First-principles data

* cubic cadmium telluride, +2.4% uniaxial strain along [111]: HSE06 calculated smallest direct gap 1.187 eV; vs experiment: unstrained CdTe (F-43m): band gap 1.44 eV (298 K)
* BNbO4 (space group I41/amd, tetragonal), +4.5% shear strain between [110] and [001]: PBE calculated smallest direct gap 2.643 eV
* ordered Ge0.5Si0.5O2 (space group F-43m, cubic), at 5 GPa: PBE calculated smallest direct gap 4.491 eV
* Ge5Si (space group I-4m2, tetragonal): r2SCAN calculated smallest direct gap 0.750 eV